Simulation summary

Compound, Symmetry, Theory, Remark, Result
rhombohedral Ba4FeOs2O12, "R-3m, rhombohedral", r2SCAN, "metallic, and in good metals electrons carry most of the heat", ratio of bulk modulus to shear modulus 2.04; speed of longitudinal sound waves 5.05 km/s; transverse wave speed c_T 2.75 km/s; average speed of sound 3.07 km/s; θ_Debye 383 K; minimum lattice thermal conductivity 1.0 W m-1 K-1
tetragonal Ba2Rh4Sb3As, "P-4m2, tetragonal", r2SCAN, -, As NQCC (absolute value) 94.8 MHz; position of the highest-frequency peak in the arsenic NQR spectrum 47.4 MHz